Calculated properties

compound, symmetry, system, functional, remark, result
Ca2BiNbO6, R3, (10-14) surface, r²SCAN, -, surface energy per unit area 0.92 J/m^2
Mg₁₀Zn₁₀W₆ON₂₄Te, P3, -, a fit to the RPA's screening (on r²SCAN's bands), -, range-separation parameter 1.33 Å⁻¹
SrGeOSe₂(001) surface, P2₁2₁2₁, -, r²SCAN+rVV10, -, E_vac − E_VBM 5.93 eV
BaCu₄AsS₂, P4/mmm, -, r²SCAN, -, magnetic moment 0.00 Bohr magnetons per atom
CaEr2S4, Pnma, -, HSE, 4f levels left out, calculated electronic band gap 2.42 eV
EuSbO₄, P2₁/c, -, r²SCAN, -, mass per unit volume 7.25 g cm⁻³; ΔE vs. competing phases -55 meV/atom; crystal binding energy relative to isolated atoms 5.01 eV atom⁻¹
cesium lanthanum iridium oxide (Cs₃LaIrO₆), R3̄c, -, GGA-PBEsol, -, cell volume per atom 20.1 Å3/atom
YScMg14, Amm2, -, r²SCAN, -, ΔEf -0.03 eV atom⁻¹
tantalum niobium thallium nitride (Ta₆Nb₃Tl₃N₄), P6₃/mcm, -, GGA-PBEsol, -, mass per unit volume 13.73 g cm⁻³; ΔE vs. competing phases 104 meV/atom; Fermi-level density of states 0.32 per eV per atom
CdIn₃GeN₅(102̄) surface, P2₁, -, r²SCAN, -, E_vac − E_VBM 5.19 eV
Ti5WPt7Ge5Sb2, P1, -, r²SCAN, -, cell volume per atom 18.9 Å3/atom
magnesium zirconium carbide (Mg₆Zr₂C), P3̄m1, "(0001) surface, slab: large", the study of adsorption in BEEF-vdW (on RPBE's structures), -, BEEF-vdW ensemble uncertainty in the H adsorption energy 0.16 eV; BEEF-vdW ensemble uncertainty in the N adsorption energy 0.70 eV; BEEF-vdW ensemble uncertainty in the adsorption energy difference between H and N 0.55 eV